clean Ge(100)-p(2×2) surface with asymmetric dimers, surface Ge atom (bonded to 3 Ge, and to Hf of the adsorbate; 0.2 Å below the adsorbate-free surface's top heavy atom; one of 2 alike) beside the adsorbed product of the step Hf(NEtMe)4 → Hf(NEtMe)3* + NEtMe*, coverage 0.78 per nm²
functional: r²SCAN on r²SCAN+rVV10 geometries
remark: the product may have lower forms
ground-state Bader charge of Ge: -0.29 e
q$_{Bader}$(Ge) with the core hole (hole charge included): -0.54 e
highest minus lowest initial-state Ge 3d5/2 core-level shift (CLS) among like atoms: 0.12 eV